ZrMnZn3Cu (space group R3m) was studied in HSEsol, where its DOS near E$_F$ (about ±0.4 eV) equals 0.459 states/eV per atom, its spin polarization around the Fermi energy equals -72.25 % and its largest local magnetic moment (spin contribution) equals 3.952 Bohr magnetons.

The Ge$_{\mathrm{Bi}}$ defect in Ti$_6$PdBi (space group #200) (substitution level 1/4) was studied in HSE, where its DOS near E$_F$ (about ±0.4 eV) equals 0.666 states/eV per atom.

ordered Zr$_{0.5}$Ti$_{1.5}$CSe (space group #156) was studied in OFR2, where its theoretical ε(lowest unoccupied) − ε(highest occupied) equals 0.000 eV.

Within r²SCAN, Ta5CdS12 (space group P31m) (middle pair) is found to have a DOS near E$_F$ (about ±0.4 eV) of 0.319 states/eV per atom.